## B2LaLuO6 (P2_1/m)
r2SCAN meta-GGA results
r2SCAN high-frequency relative permittivity: 3.55